First-principles data

With HSE06 + one-dimensional multiphonon theory, we obtain for the Si vacancy next to an O interstitial in zinc-blende SiGe (ordered-alloy cell, N↑ − N↓ equivalent to 1 μB with defect charge -1 and 0 μB with defect charge -2) (remark: the same atoms are lower as another defect; such values missed their lab check badly, and real capture can be far faster) a direct nonradiative multiphonon electron capture cross section at T = 300 K, initial charge state -1 of 2.4e-16 cm², a direct nonradiative multiphonon electron capture cross section at T = 150 K, initial charge state -1 of 9.8e-17 cm², a direct nonradiative multiphonon electron capture cross section at T = 450 K, initial charge state -1 of 3.2e-16 cm², a C_n (300 K, direct multiphonon capture, defect charge q = -1 before capture) of 4.9e-09 cm³/s and an E_σ for electron capture near 300 K, initial charge state q = -1 of 0.02 eV.

With r2SCAN, we obtain for the recoil ejection of Mo from the surface of molybdenum (100) (clean starting surface, added nitrogen coverage 2.5 nm⁻²) (Mo given momentum along the outward surface normal, 9 Mo-Mo and 2 Mo-N bonds to the rest of the surface, Δz = 0.47 Å below the highest atom, 0.79 nm² cell, 0 K) a mean length of its Mo–Mo bonds with the surface prior to the kick of 2.90 Å, a mean Mo–N anchoring bond length, pre-kick of 2.27 Å, a net atomic charge from Bader analysis of the Mo atom about to be kicked of 0.43 e, a mean Bader charge on the bonded Mo neighbors before the kick of 0.17 e and a mean Bader charge on the bonded N neighbors before the kick of -1.32 e.